Q: What does ωB97X-D3(BJ) give for gaseous AgH (name: silver monohydride)?
A: The zero-point vibrational energy (ZPVE) is 0.110 eV and the harmonic frequency ωe is 1778 cm^-1.

Q: What does r2SCAN ΔSCF on r2SCAN+rVV10 geometries give for a surface Si atom (bonded to 3 Co and 3 Si, and to C of the adsorbate; 0.1 Å below the adsorbate-free surface's top heavy atom) beside intact adsorbed CF3 on (111)-oriented CoSi2 with a bare surface ending in the atomic planes Si, Co, Si (adsorption density 0.91 nm⁻²) (remark: its lab check passed, but had no case like this; at best metastable, as a reacted form is lower)?
A: The Si 2p3/2 BE (vs. EF, one-point calibration to experiment) is 99.03 eV, the XPS chemical shift of Si 2p3/2 from the substrate component is -0.36 eV, the initial-state Si 2p3/2 chemical shift referenced to the substrate signal is -0.37 eV and the Si 2p3/2 core-level shift from the substrate line (final-state part only) is 0.01 eV.

Q: What does ωB97M(2) with measured sublimation enthalpies and rev-vdW-DF2's formation energy of the solid give for WF6(g) + 5 SiH3N(CH3)2(g) → WSi2(s) + 5 HN(CH3)2(g) + 3 SiF2(g) + 5 H2(g) (remark: the same calculation in ωB97M-V missed its lab check)?
A: The ΔH(298 K) of reaction is -0.74 eV.

Task: estimate the a collision-limit estimate on ωB97M(2)//PBE0-D3(BJ) result for the gas-phase reaction [Pb(OH)2]2 → 2 Pb(OH)2 (remark: not checked against measurements).
Answer: log₁₀ of the upper-bound high-pressure-limit rate coefficient in s⁻¹ at 200 °C 0.4, log₁₀ of the upper-bound high-pressure-limit rate coefficient in s⁻¹ at 300 °C 3.6 and log₁₀ of the upper-bound high-pressure-limit rate coefficient in s⁻¹ at 400 °C 5.9

Task: estimate the optB88-vdW//rev-vdW-DF2 result for CHCHC(C)O* → CCHC(C)O* + H* on Mo(321) (remark: not checked against measurements).
Answer: ΔE_rxn (species adsorbed separately) -0.34 eV

Task: estimate the transition-state theory on optB88-vdW//r2SCAN+rVV10 result for the reaction Mo(cht)(CO)3 → Mo(cht)(CO)2* + CO (Mo(cht)(CO)3 = tricarbonyl(cycloheptatriene)molybdenum) at a full inhibitor layer of aniline (bound by aniline + OH* → C6H6N* + H2O; 4.5 per nm²), less one molecule per cell, on amorphous Al2O3 with 7.2 OH/nm² (1.11 nm² supercell, gas pressure 10 Pa) (remark: not checked against measurements; from a constrained structure, not a true saddle; one patch of a glass that a learned potential made; the slab has a lower form; with estimated vibrations).
Answer: base-10 logarithm of the unimolecular rate constant from the adsorbed state in s⁻¹ at 250 °C -34.1

Task: estimate the rev-vdW-DF2 result for Ir(MeCp)(chd) adsorbed on Ir(111) precovered with 3.7 NH per nm² (1.61 nm² cell, chd: 1,3-cyclohexadiene) (remark: the search may have missed a lower arrangement of the layer).
Answer: longest Ir–C bond in the adsorbed species 2.27 Å and longest carbon-carbon bond length in the adsorbate 1.53 Å

Task: estimate the HSE06 + Boltzmann transport with a constant relaxation time result for half-Heusler SnCuMg (cell and coordinates from the r²SCAN meta-GGA) (remark: the same calculation in r2SCAN missed its lab check on Hall coefficients for a constant mean free path).
Answer: weak-field ordinary Hall coefficient at 295 K 1.69 ×10⁻¹⁰ m³/C